Simulation summary

Calculations on Mg₂Bi₂PbAg₂Ba₂Te₆ (space group R3̄m, No. 166) with HSE06 with spin-orbit coupling yield a HSE06 energy gap without minus with spin-orbit interaction of 0.17 eV and a HSE06 band gap without SOC of 0.17 eV.
With HSE06 with spin-orbit coupling, we obtain for Sn₂AgAs₃ (space group Cc, No. 9) a HSE06 energy gap without minus with spin-orbit interaction of 0.00 eV.
With HSE06 with spin-orbit coupling, we obtain for Au₃AgRb₄ (space group Im3̄m, No. 229) a HSE06 energy gap without minus with spin-orbit interaction of 0.00 eV.
Calculations on SnHgS (space group P2₁/m, No. 11) with HSE06 with spin-orbit coupling yield a HSE06 energy gap without minus with spin-orbit interaction of 0.00 eV.